GGA-PBEsol gives L10 PdFe (#123) (in the ferromagnetic phase) a volume of 13 Å³/atom.